Ni<sub>2</sub>ScSbO<sub>6</sub> in R3, No. 146, at 300 K / r²SCAN+U / phonon frequency below which 50% of the heat is carried 75 cm^-1 / phonon frequency below which 90% of the heat is carried 152 cm^-1
Mg2MnF6 in P-31m, at 600 K / r²SCAN+U / phonon frequency below which 50% of the heat is carried 90 cm^-1 / phonon frequency below which 90% of the heat is carried 257 cm^-1
MgS in R3m, at 300 K / r2SCAN / phonon frequency below which 50% of the heat is carried 96 cm^-1 / phonon frequency below which 90% of the heat is carried 182 cm^-1
V<sub>2</sub>Se<sub>9</sub> in C2/c, No. 15, at 300 K / r²SCAN+rVV10 / phonon frequency below which 50% of the heat is carried 32 cm^-1 / phonon frequency below which 90% of the heat is carried 68 cm^-1
MgIn<sub>2</sub>N<sub>2</sub> in R-3m, No. 166, at 600 K / r2SCAN / phonon frequency below which 50% of the heat is carried 69 cm^-1 / phonon frequency below which 90% of the heat is carried 159 cm^-1
ZnCoON in P4/nmm, No. 129, at 600 K / r2SCAN / phonon frequency below which 50% of the heat is carried 65 cm^-1 / phonon frequency below which 90% of the heat is carried 226 cm^-1
MnCN<sub>2</sub> in R-3m, No. 166, at 600 K / r2SCAN / phonon frequency below which 50% of the heat is carried 95 cm^-1 / phonon frequency below which 90% of the heat is carried 229 cm^-1
L12 MnNi<sub>3</sub> in Pm-3m, No. 221, at 300 K / r2SCAN / phonon frequency below which 50% of the heat is carried 162 cm^-1 / phonon frequency below which 90% of the heat is carried 221 cm^-1
CdAl<sub>4</sub>O<sub>7</sub> in C2/c, No. 15, at 600 K / r2SCAN / phonon frequency below which 50% of the heat is carried 66 cm^-1 / phonon frequency below which 90% of the heat is carried 373 cm^-1
Mg<sub>14</sub>NiMnO<sub>16</sub> in Pmmm, No. 47, at 300 K / r²SCAN+U / phonon frequency below which 50% of the heat is carried 93 cm^-1 / phonon frequency below which 90% of the heat is carried 307 cm^-1
BaMnO<sub>2</sub>Br in Cmcm, No. 63, at 300 K / r²SCAN+U / phonon frequency below which 50% of the heat is carried 79 cm^-1 / phonon frequency below which 90% of the heat is carried 322 cm^-1
BaCo<sub>2</sub>Si<sub>2</sub>O<sub>7</sub> in C2/c, No. 15, at 300 K / r²SCAN+U / phonon frequency below which 50% of the heat is carried 39 cm^-1 / phonon frequency below which 90% of the heat is carried 131 cm^-1
CrMoSiO<sub>6</sub> in P4<sub>2</sub>nm, No. 102, at 600 K / r²SCAN+U / phonon frequency below which 50% of the heat is carried 103 cm^-1 / phonon frequency below which 90% of the heat is carried 272 cm^-1
IrSe2F in C2/m, at 600 K / r2SCAN / phonon frequency below which 50% of the heat is carried 55 cm^-1 / phonon frequency below which 90% of the heat is carried 121 cm^-1
BaMgBiF in P4/nmm, at 600 K / r²SCAN+rVV10 / phonon frequency below which 50% of the heat is carried 44 cm^-1 / phonon frequency below which 90% of the heat is carried 106 cm^-1
TaMnCoGa in F-43m, at 300 K / r2SCAN / phonon frequency below which 50% of the heat is carried 93 cm^-1 / phonon frequency below which 90% of the heat is carried 200 cm^-1
ZnSiF<sub>6</sub> in R-3, No. 148, at 300 K / r2SCAN / phonon frequency below which 50% of the heat is carried 60 cm^-1 / phonon frequency below which 90% of the heat is carried 168 cm^-1
Sb<sub>4</sub>Te<sub>3</sub> in R-3m, No. 166, at 300 K / r²SCAN+rVV10 / phonon frequency below which 50% of the heat is carried 39 cm^-1 / phonon frequency below which 90% of the heat is carried 109 cm^-1
GaAlO3 in Pna21, at 600 K / r2SCAN / phonon frequency below which 50% of the heat is carried 82 cm^-1 / phonon frequency below which 90% of the heat is carried 463 cm^-1
3C-SiC in F-43m, No. 216, at 600 K / r2SCAN / phonon frequency below which 50% of the heat is carried 221 cm^-1 / phonon frequency below which 90% of the heat is carried 397 cm^-1
MgFeV(P<sub>2</sub>O<sub>7</sub>)<sub>2</sub> in P1, No. 1, at 600 K / r²SCAN+U / phonon frequency below which 50% of the heat is carried 60 cm^-1 / phonon frequency below which 90% of the heat is carried 232 cm^-1
Ba2N2F in C2/c, at 300 K / r2SCAN / phonon frequency below which 50% of the heat is carried 50 cm^-1 / phonon frequency below which 90% of the heat is carried 120 cm^-1
MgRu<sub>2</sub>O<sub>6</sub> in P-31m, No. 162, at 600 K / r2SCAN / phonon frequency below which 50% of the heat is carried 85 cm^-1 / phonon frequency below which 90% of the heat is carried 268 cm^-1
SrCaLaBiO<sub>6</sub> in Pc, No. 7, at 300 K / r2SCAN / phonon frequency below which 50% of the heat is carried 43 cm^-1 / phonon frequency below which 90% of the heat is carried 107 cm^-1
LaTi(PO<sub>4</sub>)<sub>2</sub> in C2, No. 5, at 300 K / r²SCAN+U / phonon frequency below which 50% of the heat is carried 66 cm^-1 / phonon frequency below which 90% of the heat is carried 296 cm^-1
LaP<sub>5</sub> in P2<sub>1</sub>/m, No. 11, at 600 K / r2SCAN / phonon frequency below which 50% of the heat is carried 54 cm^-1 / phonon frequency below which 90% of the heat is carried 158 cm^-1
Ca<sub>2</sub>BiSbO<sub>6</sub> in R3, No. 146, at 300 K / r2SCAN / phonon frequency below which 50% of the heat is carried 51 cm^-1 / phonon frequency below which 90% of the heat is carried 173 cm^-1
Sr<sub>5</sub>CaSe<sub>6</sub> in C2/m, No. 12, at 300 K / r²SCAN+rVV10 / phonon frequency below which 50% of the heat is carried 63 cm^-1 / phonon frequency below which 90% of the heat is carried 112 cm^-1
Sr<sub>2</sub>GaTaO<sub>6</sub> in C2/m, No. 12, at 300 K / r2SCAN / phonon frequency below which 50% of the heat is carried 111 cm^-1 / phonon frequency below which 90% of the heat is carried 342 cm^-1
LaS<sub>2</sub> in Pnma, No. 62, at 600 K / r2SCAN / phonon frequency below which 50% of the heat is carried 51 cm^-1 / phonon frequency below which 90% of the heat is carried 132 cm^-1
Ca<sub>2</sub>TaN<sub>3</sub> in Cmc2<sub>1</sub>, No. 36, at 300 K / r2SCAN / phonon frequency below which 50% of the heat is carried 59 cm^-1 / phonon frequency below which 90% of the heat is carried 164 cm^-1
ZnGa<sub>2</sub>Se<sub>4</sub> in P-42m, No. 111, at 300 K / r2SCAN / phonon frequency below which 50% of the heat is carried 48 cm^-1 / phonon frequency below which 90% of the heat is carried 92 cm^-1